PBE run on GeSi (100) surface in Pmma, orthorhombic, d_slab = 7.9 Å, hydrogen termination finished: nucleus-to-nucleus film thickness excluding hydrogen atoms = 5.941 Å, closest contact distance among atoms other than hydrogen = 2.360 Å
r2SCAN run on BGeRu₄ in P4mm, tetragonal finished: unit-cell parameter a = 3.684 Å, lattice constant c = 5.810 Å, crystal density = 10.27 g/cm3, ⟨d_NN⟩ = 2.265 Å, average distance from B to its 5 nearest neighbors = 2.289 Å
r2SCAN+rVV10 run on Mo₄SeTe₇ in P3m1, trigonal, As-for-Te substitution (site 3 of 7), 1 out of 21 finished: substitution energy E_sub = 0.7 eV
rev-vdW-DF2 run on zirconium tantalum telluride ZrTaTe₄ in P3̄m1, trigonal finished: D(E) averaged from about 0.4 eV below to about 0.4 eV above E_F = 0.507 states/eV per atom